DFT results

| crystal | symmetry | system | method | remark | result |
|---|---|---|---|---|---|
| α-quartz silicon(IV) oxide | P3221, No. 154 | interstitial Fe atom, charge +2, spin 2, about C1 symmetry, nucleus: Fe with 5 O at 2.00 to 2.31 Å, part of the defect and with the most spin | DD-PBE0 on HSE06 geometries | - | Voronoi atomic spin population ρ 3.787 electrons |
| 4H-carborundum | - | complex formed by Cl incorporated on the C sublattice and an interstitial O atom, 4H polytype, charge 0, spin 1/2, on the quasi-cubic site of C, about Cs symmetry, nucleus: Cl with 2 Si at 2.10 to 2.21 Å and 1 O at 2.29 Å, part of the defect, 2.21 Å from the atom with the most spin | HSE | the isotropic part lacks core polarization; in a test radical the isotropic part was over 25% off the all-electron value | ³⁵Cl principal hyperfine coupling constant of smallest magnitude 78.1 MHz; intermediate-magnitude principal value of the ³⁵Cl hyperfine tensor 78.5 MHz; ³⁵Cl A-tensor eigenvalue with the largest absolute value 80.1 MHz |
| amorphous InGaZnO4 (cooled at 270 K/ps) | - | Ga atom (bonded to 4 O; 3.82 Å from the defect) at interstitial H (charge +1; as a hydroxyl; nearest metals Ga at 2.5 Å, Zn at 2.5 Å, Ga at 2.7 Å, Ga at 3.4 Å and In at 3.4 Å) | r²SCAN | not checked against measurements; a learned potential made the glass; without the cell's charged background, about 0.2 eV higher per unit of positive charge; with the core hole its sign may differ | Ga 1s binding energy shift without final-state effects, relative to the Ga average in the defect-free film 0.65 eV; initial-state chemical shift of the Ga 1s XPS binding energy from the same atom's defect-free value 0.04 eV |
| the (100) surface of monoclinic (P21/c) HfO2 | - | with water at a chemical potential of -1.5 eV from a free molecule's energy at 0 K, lowest termination found | r2SCAN+rVV10 | this method missed its lab check | surface energy 1.68 J/m² |
| gaseous TiHCl2⁻ | - | triplet, anion of: dichlorohydridotitanium | ωB97X-D3(BJ) | - | Ti–H distance 1.811 Å; minimum center–ligand bond length r(Ti–Cl) 2.349 Å; longest Ti–Cl distance from the central atom to a ligand 2.363 Å; chlorine–titanium–chlorine angle 129 degrees; θ_min(Cl–Ti–H) 110 degrees; largest Cl–Ti–H bond angle 121 degrees |
| the gas-phase dissociation CaO → Ca + O | - | - | r2SCAN-D4//ωB97X-D3(BJ) | not checked against measurements | bond cleavage energy at 0 K 4.72 eV |
| (0001)-oriented β-Si3N4 functionalized with OH (6.0 nm⁻²) and NH (6.0 nm⁻²) | - | ordered monolayer of the silanetriol C12H12O3Si (O-H* + R-Si(OH)3 → O-Si(OH)2R* + H2O, R = biphenyl-4-yl), 4 molecules/nm², 2 per cell | BEEF-vdW on rev-vdW-DF2 geometries | not checked against measurements; the silanes aren't cross-linked | average reaction energy per adsorbate (uncoated surface and gas as reference, negative = favourable) -0.47 eV |
| transfer of the cyclo-C(CH2)CHCHCHCH ligand from the Ir adatom of Ir(cyclo-C(CH2)CHCHCHCH)* to the Ir(111) surface | - | - | harmonic transition-state theory on optB88-vdW//rev-vdW-DF2 | the same calculation in rev-vdW-DF2 missed its lab check on barriers | base-10 logarithm of the forward reaction rate constant in s⁻¹ at 200 °C 0.5; base-10 logarithm of the forward reaction rate constant in s⁻¹ at 300 °C 2.4; base-10 logarithm of the forward reaction rate constant in s⁻¹ at 400 °C 3.8; base-10 logarithm of the per-site reverse rate constant in s⁻¹ at 300 °C and unit coverages 4.4 |